First-principles data

Cu₂GaSi [P4/mmm] by PBEsol => ΔEf 0.05 eV per atom
CaCu₃B [P6̄m2] by vdW-DF-C09 => ΔEf 0.16 eV per atom
Mo₃RuN₄ [P3̄m1] by HSE06 => ΔEf -0.14 eV per atom
NiPtAs₂ [P3̄m1] by LDA => ΔEf -0.32 eV per atom
CuInSb [P3m1] by OFR2 => ΔEf 0.08 eV per atom
ZrNi₂Sb [P6₃/mmc] by SCAN => ΔEf -0.65 eV per atom
Ag₂P₂O₇ [C2/m] by rVV10 (remark: doubtful: it includes the strain energy of another functional's geometry) => ΔEf -1.52 eV per atom
Ba₂As [Fm3̄m] by HSE06 => ΔEf -1.03 eV per atom
AlFeB2O6 [R-3] by LDA (remark: not the ground state; doubtful: it includes the strain energy of another functional's geometry) => ΔEf -2.53 eV per atom
ZrSnC₂ [P3m1] by r2SCAN => ΔEf 0.14 eV per atom
ScHfV₂P₂ [I4mm] by r2SCAN+SOC => ΔEf -1.18 eV per atom
CdSiO₃ [R3̄] by r2SCAN-L => ΔEf -2.11 eV per atom; vs experimental value: CdSiO3 (phase not stated): formation enthalpy -1189 kJ/mol (298 K)
CuPSe [Pmn2₁] by r2SCAN => ΔEf -0.03 eV per atom
LiInS₂ [R3̄m] by r2SCAN => ΔEf -1.11 eV per atom
In₂AlSbAs₂ [P3m1] by mBEEF (remark: doubtful: it includes the strain energy of another functional's geometry) => ΔEf -0.32 eV per atom
AuNiO₂ [P6₃/mmc] by r2SCAN => ΔEf -0.78 eV per atom
Ti₄Ag [I4/mmm] by r2SCAN => ΔEf 0.01 eV per atom
BaPtGa [P4/nmm] by r2SCAN => ΔEf -0.76 eV per atom
LaHf₂Ni [P4/mmm] by r2SCAN => ΔEf 0.00 eV per atom
LaSnSbO₆ [P312] by r2SCAN => ΔEf -2.35 eV per atom
ZrTiCl6 [Fm-3m] by LDA (remark: not the ground state; doubtful: it includes the strain energy of another functional's geometry) => ΔEf -1.78 eV per atom
Zn2Ge2P3As [C2] by LDA => ΔEf -0.11 eV per atom
In₄AuSb₄As [Imm2] by LDA (remark: doubtful: it includes the strain energy of another functional's geometry) => ΔEf 0.01 eV per atom
CaEu₂La₃Zn₃In₃ [Imm2] by r2SCAN => ΔEf -0.47 eV per atom